According to HSE06 (partly with r2SCAN force constants) + T-matrix and Boltzmann transport, a substitutional Si impurity at the N site (SiN) in boron nitride (space group F-43m) (q = +2, S = 3/2, without phonon–carrier scattering, n_def = 1×10²⁰ cm⁻³) (remark: the same calculation in r2SCAN missed its lab check on dopants that give free carriers; the defect's scattering is probably a little low; leaves out scattering by the defect's spin or reorientation; from a small supercell, whose images affect the defect strongly) has a lattice thermal conductivity at 200 K of 868 W/(m K), a lattice thermal conductivity at 400 K of 341 W/(m K) and a lattice thermal conductivity at 600 K of 271 W/(m K).
According to HISS, an O vacancy with added 2 F near the interface of amorphous Al2O3 on amorphous InGaZn4O7 (6.4 Å into the amorphous InGaZn4O7 from interface 1) (remark: one site in one model; shallow levels aren't counted) has a stable charge across the gap of amorphous InGaZn4O7 of 0.00 e.